DFT results

Within PBEsol on r2SCAN geometries, an extra P atom in amorphous W2N (relaxed from the largest voids, mean over sites) (remark: the same calculation in r2SCAN missed its lab check; a learned potential made the glass; some hops end in hardly any well; the glass settled further at some sites; single hops understate the barrier to diffusion) is found to have a single-hop diffusion barrier, easiest hop of 1.87 eV and an E_sol(TS) of the lowest-barrier hop, ref. bulk P of 0.83 eV.